First-principles data

r²SCAN+rVV10 run on Ni2AgIn (P-3m1), Sn substituting for In (6-fold site), 1 in 9 finished: substitution energy = -0.42 eV